Simulation summary

| formula | symmetry | case | theory | remark | formation energy [eV atom⁻¹] | measured |
|---|---|---|---|---|---|---|
| La3YAl4O12 | Im-3m | - | PBEsol | - | -3.42 | - |
| Mg2H2SiO5 | Imm2 | - | TPSS | doubtful: it includes the strain energy of another functional's geometry | -2.28 | - |
| Ga6P5As | C222 | - | LDA | doubtful: it includes the strain energy of another functional's geometry | -0.37 | - |
| BaGeCl4 | P4/nmm | - | rev-vdW-DF2 | - | -1.83 | - |
| Pb2SnHf3O9 | P-3m1 | - | revTPSS | doubtful: it includes the strain energy of another functional's geometry | -2.54 | - |
| Ge2InSbS5 | R3m | - | r2SCAN+rVV10 | - | -0.39 | - |
| TiNbSi4 | Amm2 | - | PBE | - | -0.49 | - |
| TiWS2Se2 | - | sheet | PBE | - | -0.84 | - |
| Ta6CN2 | P312 | - | SevenNet-0 (machine-learned potential) | - | -0.83 | - |
| IrInP | F-43m | - | PBE | - | 0.02 | - |
| InGaSe2 | R3m | - | optB88-vdW | - | -0.53 | - |
| InGa3Se2S2 | P3m1 | - | PET-OMat-S+D3(BJ) (machine-learned potential) | - | -0.59 | - |
| Cd4SeSTe2 | P4/mmm | - | LDA | - | -0.33 | - |
| GdAlO3 | P3m1 | - | PBE+D3(BJ) | - | -2.99 | GdAlO3 (perovskite, Pnma): formation enthalpy = -1785 kJ/mol (298 K) |
| In2GaAs3 | P63mc | - | SCAN | doubtful: it includes the strain energy of another functional's geometry | -0.30 | - |
| ZnIn2Te4 | I-4 | - | AM05 | - | -0.32 | - |